DFT results

Crystal & Space group & System & Method & Remark & Formation enthalpy [eV] \\
\hline
tetragonal LaGa$_{6}$Al & P4/mmm, No. 123 & neutral vacancy on the Al sublattice, vs. pure elements, 32 atoms/cell & HSE06 & doubtful: it includes the strain energy of another functional's geometry & -0.08 \\
Ga2Al3As4Sb & Imm2 & neutral F interstitial, 30-atom cell, from the pure elements & PET-MAD-S 1.6 (machine-learned potential) & - & -3.07 \\
monoclinic Mg$_{4}$CdZnSe$_{6}$ & P2/m, No. 10 & neutral vacancy on the Cd sublattice, vs. pure elements, 48 atoms/cell & N12 & doubtful: it includes the strain energy of another functional's geometry & 2.12 \\
cubic LaAg$_{4}$Sn & F$\bar{4}$3m, No. 216 & neutral vacancy on the La sublattice, vs. pure elements, 24 atoms/cell & rSCAN & doubtful: it includes the strain energy of another functional's geometry & 1.64 \\
tetragonal Fe$_{2}$PtNi & I4/mmm, No. 139 & neutral vacancy on the Pt sublattice, vs. pure elements, 32 atoms/cell & r2SCAN & - & 2.82 \\
orthorhombic Y$_{2}$RhPt$_{5}$ & Pbam, No. 55 & neutral Pt-on-Y antisite defect, vs. pure elements, 32 atoms/cell & BLYP & doubtful: it includes the strain energy of another functional's geometry & 3.67 \\
V3Mo5 & Im-3m & neutral V vacancy, 32-atom cell, Mo-rich & r2SCAN+SOC & - & 3.67 \\
orthorhombic ordered Hf$_{0.25}$Zr$_{0.25}$Ti$_{0.5}$Si$_{2}$ & Pmm2, No. 25 & neutral vacancy on the Ti sublattice (site 1 of 2), vs. pure elements, 48 atoms/cell & PET-OMat-S (machine-learned potential) & - & 3.03 \\
cubic LaAgZn$_{2}$ & Fm$\bar{3}$m, No. 225 & neutral vacancy on the La sublattice, vs. pure elements, 32 atoms/cell & HSE06 & doubtful: it includes the strain energy of another functional's geometry & 1.13 \\
Mg3InAlN4 & Cc & neutral N vacancy (next to 1 Al, 1 In and 4 Mg), 36-atom cell, from the pure elements & SevenNet-0 (machine-learned potential) & - & 1.30 \\
SrLaAgSe3 & Cmcm & neutral H interstitial, 36-atom cell, from the pure elements & PET-OMat-S+D3(BJ) (machine-learned potential) & - & 1.41 \\
Sr2PbO4-type Cd$_{2}$SnO$_{4}$ & - & neutral Ti interstitial defect, vs. pure elements, 28 atoms/cell & HSE06 & doubtful: it includes the strain energy of another functional's geometry & 1.72 \\
triclinic ScSb$_{5}$Se$_{3}$Te$_{6}$ & P1, No. 1 & neutral Te-on-Sb antisite defect (site 2 of 5), vs. pure elements, 30 atoms/cell & r2SCAN+D3(BJ) & - & 1.11 \\
tetragonal Cs$_{2}$OsCl$_{4}$Br$_{2}$ & I4/mmm, No. 139 & neutral vacancy on the Os sublattice, vs. pure elements, 36 atoms/cell & AM05 & doubtful: it includes the strain energy of another functional's geometry & 4.02 \\
tetragonal TiRh$_{2}$Al & I4/mmm, No. 139 & neutral vacancy on the Rh sublattice, vs. pure elements, 32 atoms/cell & r2SCAN & - & 2.48 \\
triclinic Nb$_{5}$S$_{2}$ & P$\bar{1}$, No. 2 & neutral S self-interstitial, S-rich limit, 28-atom supercell & r2SCAN & - & -0.43 \\